DFT results

pseudomorphic Al on clean cubic TaN(100) | RPBE (remark: the same calculation in r2SCAN+rVV10 missed its lab check on wetting; depends on the slab's thickness, as the crystal is unstable; includes a change of the substrate itself; a soft, vacancy-free slab, unlike the real crystal) | energy per atom to add monolayer 1 from the unstrained bulk metal (negative if it wets) 0.06 eV | energy per atom to add monolayer 2 from the unstrained bulk metal 0.09 eV | change in surface energy from the first monolayer, against the bulk metal 0.09 J/m²